{"compound": "interstitial carbon at the Σ3 (111)[11̄0] symmetric tilt grain boundary in RuAl with the CsCl structure", "system": "solute coverage of 1.62 nm⁻²", "method": "r2SCAN", "remark": "not checked against measurements; the solute's site lies off the boundary plane", "minimum E_seg with respect to an equivalent bulk RuAl site (negative if bound) [eV]": 0.41}
{"compound": "pair of neutral V and Ba atoms in vacuum", "system": "lowest electronic state found, unrestricted calculation", "method": "scalar-relativistic r2SCAN", "⟨S²⟩ value at R = 0.3 Å": 0.76, "⟨S²⟩ value at R = 0.35 Å": 0.75, "⟨S²⟩ value at R = 0.4 Å": 8.76, "⟨S²⟩ value at R = 0.45 Å": 0.77, "⟨S²⟩ value at R = 0.5 Å": 0.76, "⟨S²⟩ value at R = 0.6 Å": 0.75}
{"compound": "clean IrO₂(110)", "system": "etch step CHF3(g) → CHF (on 1 O) + 2 F (each on 1 Ir) (CHF3 breaking its C-F bond), cell area 1.20 nm²", "method": "RPBE//r2SCAN+rVV10", "remark": "not checked against measurements; a lower path may exist; a structure isn't fully relaxed", "forward activation barrier starting from the adsorbed reactant [eV]": 1.05, "relative energy of the transition state, with the separated reactants as zero [eV]": 1.25, "overall barrier (largest rise from any state to a later one) [eV]": 1.25}
{"compound": "the gas-phase ion-pair formation e⁻ + Mg(tBu)Cl → MgCl⁻ + tBu⁺ + e⁻", "method": "ωB97M-V//ωB97X-D3(BJ)", "remark": "not checked against measurements", "thermodynamic threshold energy at 0 K [eV]": 7.09}
{"compound": "low-density amorphous InGaZnO₄ (5.24 g/cm³)", "system": "O atom (bonded to 1 In and 2 Ga; 3.03 Å from the defect) at interstitial H (charge +1; as a hydroxyl; nearest metals Ga at 2.4 Å, Zn at 2.5 Å, Ga at 2.7 Å, Ga at 3.4 Å and Zn at 3.5 Å)", "method": "r2SCAN", "remark": "such values missed their lab check; a learned potential made the glass; the sign means little, as η is near 1", "C_Q(¹⁷O) [MHz]": -3.48, "ηQ": 0.95}
{"compound": "an isolated pair of neutral Co and Bi atoms", "system": "lowest electronic state found, head-on collision, by centre-of-mass energy", "method": "scalar-relativistic MP2", "remark": "not checked against measurements; lacks spin-orbit coupling, which matters here", "closest-approach distance at 300 eV [angstrom]": 0.905}
{"compound": "5-layer stack of WSe2 in AbA BaB CbC BaB AbA stacking", "system": "stacking listed bottom to top, anions in uppercase", "method": "HSE06 on r2SCAN+rVV10 geometries", "remark": "not checked against measurements", "computed electronic band gap [eV]": 1.63}
{"compound": "gaseous IrOBr", "system": "name: bromooxoiridium", "method": "PBE0-D3(BJ)//ωB97X-D3(BJ)", "electronic energy difference (triplet minus singlet) [eV]": 0.17}
{"compound": "all-amorphous HfO₂-on-SiO₂ stack", "system": "Si atom (bonded to 3 O at 1.54 to 1.56 Å; 2.2 Å from the defect's centre; 3.6 Å into the amorphous SiO2 from the interface) at an O vacancy (charge +2; 3.1 Å into the amorphous SiO2 from the interface) in a stack", "method": "PBEsol ΔSCF on HSE06 geometries", "remark": "atoms' shifts narrowly missed their lab check; one small model of the interface; includes a wider rearrangement of the stack; a final state kept from drawing electrons into an empty level; the frozen core made Si's shifts 12% too large in test molecules; not converged with the cell's size", "ΔBE (Si 2p, same atom, with defect minus without) [eV]": 1.76, "initial-state contribution to the Si 2p core-level shift relative to the same atom without the defect [eV]": 1.87}
{"compound": "Yb-doped, O-deficient tetragonal Hf₀.₅Zr₀.₅O₂ (P42/nmc) with Yb on 18.8% of cation sites and compensating vacancies on 4.69% of O sites", "system": "0 GPa, Hf₁₃Zr₁₃Yb₆O₆₁ quasirandom supercell, single configuration", "method": "HSE06", "remark": "not checked against measurements; the tetragonal cell is distorted, and is tetragonal only on average; nearer to cubic than to tetragonal", "orientationally averaged ε∞": 4.39}
{"compound": "the gas-phase reaction Ru(CO)4(NMe3) → Ru(CO)3(NMe3) + CO", "method": "ωB97M-V//PBE0-D3(BJ)", "remark": "this method missed its lab check", "bond dissociation energy at 298 K (as an enthalpy) [kJ mol⁻¹]": 111.8, "ΔG_rxn at 298 K and 1 bar [kJ mol⁻¹]": 62, "ΔG_rxn at 500 K and 1 bar [kJ mol⁻¹]": 27, "ΔG_rxn at 700 K and 1 bar [kJ mol⁻¹]": -8}
{"compound": "a-TiO₂ slab with 4.1 surface OH per nm²", "system": "reaction O-H* + Ti(NMe2)4 → O-Ti(NMe2)3* + HNMe2 (Ti(NMe2)4 = tetrakis(dimethylamido)titanium) at a full inhibitor layer of bis(dimethylamino)dimethylsilane (bound by SiMe2(NMe2)2 + H* → SiC4H12N* + C2H7N; 2.0 per nm²), less one molecule per cell,, lateral cell area 1.46 nm², under 10 Pa of gas", "method": "transition-state theory on HSE06-D3(BJ)//r2SCAN+rVV10", "remark": "not checked against measurements; an unconfirmed saddle; one patch of a glass that a learned potential made; with estimated vibrations", "Arrhenius activation energy referenced to the adsorbed state at 250 °C [eV]": 0.81, "log10 of the forward rate constant from the adsorbed state (s⁻¹) at 250 °C": 5.3, "log10 of the backward rate constant (s⁻¹) at 250 °C": 3.4, "log10 of the reactive uptake coefficient at 250 °C": -5.3}
{"compound": "monoclinic HfO2", "space_group": "P21/c", "system": "C on O's site next to F on O's site, charge 0, spin 1/2, on the O site with 4 Hf at a mean 2.20 Å and the O site with 3 Hf at a mean 2.08 Å, about C1 symmetry, nucleus: Hf with 5 O at 2.02 to 2.27 Å, 1 C at 2.19 Å and 1 F at 2.34 Å, 2.19 Å from the atom with the most spin", "method": "HSE06", "remark": "this charge is never the stable one; the isotropic part lacks core polarization", "A_iso(¹⁷⁷Hf) [MHz]": 28.6, "b(¹⁷⁷Hf) in A∥ = a + 2b [MHz]": 4.98}
{"compound": "Pca2_1 ZrO₂:Ce (6.25% of cation sites) with the dopants placed in successive adjacent cation planes perpendicular to the polar phase's c axis", "system": "Zr₃₀Ce₂O₆₄ cell at zero stress, coherent polarization reversal via the tetragonal structure", "method": "r2SCAN", "remark": "the same calculation in r2SCAN+rVV10 missed its lab check; real films switch at far lower fields", "intrinsic Ec from the steepest slope of the path (forward) [MV/cm]": 8.0, "homogeneous-switching coercive field from the path's steepest slope, backward [MV/cm]": 8.0}
{"compound": "Si–H bond cleavage in the silicon cluster model SiH(SiH₃)₂-H by NH₂O⁻ in aqueous solution", "system": "3 extra explicit H2O, [etchant] = 1 M, associative pathway", "method": "PBE0-D3(BJ)/SMD//B3LYP-D4", "remark": "this method missed its lab check", "free energy of activation ΔG_act (25 °C, max. rise from reactants or any prior minimum) [kJ mol⁻¹]": 70.4, "base-10 logarithm of the per-bond Eyring rate in s⁻¹ at 25 °C and an etchant concentration of 1 mol L⁻¹": 0.5}
{"compound": "cementite-type Pd₃P", "method": "rev-vdW-DF2", "remark": "not checked against measurements; counts from a falsely ferromagnetic state of an element", "formation enthalpy at 298 K including harmonic vibrational contributions, with solid Pd and black phosphorus as reference states [eV atom⁻¹]": -0.467}
{"compound": "antipolar o-Hf₀.₅Zr₀.₅O₂ (211) film (Pbca, freestanding, 2 cation layers thick)", "system": "indices in the a, b, c = 10.0, 5.2, 5.1 Å setting, Hf/Zr alternating plane by plane, adsorbate-free", "method": "r2SCAN+rVV10", "remark": "not checked against measurements; it may have no barrier to the lower form; only metastable", "mean QTAIM charge of the cations in cation plane 1 from the surface with the higher vacuum level [e]": 2.64, "mean QTAIM charge of the cations in cation plane 2 from the surface with the higher vacuum level [e]": 2.64}
{"compound": "diamond cubic Si", "space_group": "Fd-3m", "system": "Zn on Si's site next to interstitial F, charge +1, spin 1, about Cs symmetry, nucleus: Si with 4 Si at 2.34 to 2.36 Å, 5.76 Å from the atom with the most spin", "method": "PBEsol on HSE06 geometries", "remark": "the ground state is unsure; not fully relaxed; sensitive to the k-mesh; the isotropic part lacks core polarization", "isotropic part of the ²⁹Si hyperfine tensor [MHz]": -2.82, "²⁹Si anisotropic hyperfine parameter b (with A∥ = a + 2b) [MHz]": -0.68}
{"compound": "a-InGaZnO (In:Ga:Zn = 2:1:2)", "system": "Zn atom (neighbours O at 1.98, 2.00 and 2.12 Å; H at 1.60 Å; nearest metal Ga at 2.85 Å; 1.6 Å from the defect) at an O vacancy holding one H (charge +1; as H on metal; the missing O was bonded to 2 In, 1 Ga and 1 Zn; nearest metals Zn at 1.9 Å, In at 2.2 Å, Ga at 2.4 Å, In at 2.6 Å and Zn at 3.1 Å)", "method": "r2SCAN ΔSCF", "remark": "not checked against measurements; a learned potential made the glass; without the cell's charged background, about 0.2 eV higher per unit of positive charge", "Zn 2p core-level shift (CLS) from the mean Zn binding energy in the pristine film [eV]": 0.65}
{"compound": "the gas-phase dissociative electron attachment e⁻ + GeH → Ge + H⁻", "method": "r2SCAN-D4//ωB97X-D3(BJ)", "remark": "not checked against measurements; an atom's spin-orbit lowering may be too small", "thermodynamic threshold energy at 0 K [eV]": 2.13}
{"compound": "SiBr₂Cl adsorbed on Si-terminated t-MoSi₂(112)", "method": "optB88-vdW//rev-vdW-DF2", "remark": "the same calculation in rev-vdW-DF2 missed its lab check", "formation energy referenced to gas-phase HCl, SiH₄, HBr and H₂ [eV]": -3.71}
{"compound": "SiH₂I₂ adsorbed on Si-terminated t-WSi₂(112)", "method": "rev-vdW-DF2", "remark": "this method missed its lab check", "adsorption energy, with more negative values meaning stronger binding [eV]": -0.63, "formation energy relative to HI(g), SiH₄(g) and H₂(g) [eV]": -1.97}
{"compound": "NbOI₂-structured monolayer NbOCl₂", "system": "at +1% biaxial strain, uniform polarization reversal at fixed lattice, s is the path length over all atoms", "method": "r2SCAN+rVV10", "remark": "not checked against measurements", "polar displacement of the metals along the metal-oxygen chain axis at s = 0.04 Å [Å]": 0.14, "polar displacement of the metals along the metal-oxygen chain axis at s = 0.11 Å [Å]": 0.11, "polar displacement of the metals along the metal-oxygen chain axis at s = 0.17 Å [Å]": 0.07, "polar displacement of the metals along the metal-oxygen chain axis at s = 0.25 Å [Å]": 0.02, "polar displacement of the metals along the metal-oxygen chain axis at s = 0.33 Å [Å]": 0.00}
{"compound": "clean Si(001)-2×1, strained by +1.5% in its plane", "system": "reaction Sn (second layer) + Si (top layer) → Sn (top layer) + Si (second layer) (direct exchange between the top two layers; the two bonded atoms swap places directly, with no adatom or vacancy to help), 2.44 nm² cell", "method": "RPBE//r2SCAN+rVV10", "remark": "not checked against measurements; a bare dimer is flat rather than buckled in some state; on this stretched face a flat dimer may be lower", "E_rxn [eV]": -0.46, "reaction energy to the product at the most stable site found [eV]": -0.72}
{"compound": "the reactant complex of the gas-phase protolysis RhF6 + N2H4 → Rh(NH2NH)F5 + HF", "system": "quartet", "method": "PW6B95-D3(BJ)//ωB97X-D3(BJ)", "remark": "not checked against measurements", "enthalpy at 298 K with respect to the infinitely separated reactants [kJ mol⁻¹]": -324.0}
{"compound": "β-phase Ga₂O₃ (C2/m) at a doping level of 1.6×10²¹ cm⁻³ (Sc substituting for 4.17% of the Ga atoms)", "system": "charge-neutral periodic doping, site bonded to 6 oxygen atoms, cell fixed to the undoped r2SCAN lattice, dopant site symmetry m, no spin-orbit interaction", "method": "HSE06 on r2SCAN geometries", "remark": "not checked against measurements", "electron–dopant scattering potential (rms matrix element × cell volume) for states 0.67 Å⁻¹ apart and 1.21 eV from the band edge [eV Å³]": 46}
{"compound": "decomposition of CH₃O* to HCHO* and H* on the Sc/Si-terminated (010) surface of ScSi indexed with c < a < b", "method": "optB88-vdW//rev-vdW-DF2", "remark": "not checked against measurements", "reaction energy with each species adsorbed separately [eV]": 0.48}
{"compound": "cubic Ni1 Si2", "space_group": "Fm3̄m, no. 225", "system": "freestanding [110]-oriented nanowire, 1.97 nm in diameter,, modeled as a periodic Ni₃₀Si₅₉ cell of 89 atoms", "method": "r2SCAN", "DOS at EF [states/(eV atom)]": 0.252}
{"compound": "amorphous Al2O3 with 7.2 OH per nm²", "system": "Si atom (bonded to 3 Cl and Si, and to O of the surface) of intact adsorbed Si2Cl6, coverage 0.90 per nm²", "method": "PBEsol ΔSCF on r2SCAN+rVV10 geometries", "remark": "its lab check passed, but had no case like this; one small patch, and a learned potential made the glass; the surface is metastable, as it has a lower form; a bond of the surface opens", "silicon 2p3/2 ionisation energy referred to the adsorbate-free surface's vacuum level after calibration against a single measured line [eV]": 107.69}
{"compound": "cassiterite (SnO₂)", "system": "F-for-O substitution, +1 charge state, 1 × 10²⁰ defects per cm³, excluding scattering by free carriers, isotropic average", "method": "r2SCAN + T-matrix and Boltzmann transport", "remark": "this method missed its lab check on dopants that give free carriers; the defect's scattering is probably a little low", "phonon heat conductivity at a temperature of 200 K [W/m·K]": 69.3, "phonon heat conductivity at a temperature of 400 K [W/m·K]": 31.0, "phonon heat conductivity at a temperature of 600 K [W/m·K]": 19.9}
{"compound": "the gas-phase reaction [HfF4]2 → 2 HfF4", "method": "ωB97M(2)//PBE0-D3(BJ)", "remark": "not checked against measurements", "dissociation enthalpy (T = 298 K) [kJ mol⁻¹]": 103.6}
{"compound": "orthorhombic N2 O1 Si2", "space_group": "Cmc2₁, no. 36", "system": "Ru-for-Si substitution", "method": "DD-RSH-CAM", "remark": "less sure for a partly filled d or f shell; the carriers may be the host's own; a charge may not be stable; the host's gap may be too wide", "(+/2+) charge transition level above the VBM [eV]": 0.54, "(+/2+) charge transition level below the CBM [eV]": 7.57, "(4-/3-) charge transition level above the VBM [eV]": 7.25, "(4-/3-) charge transition level below the CBM [eV]": 0.86}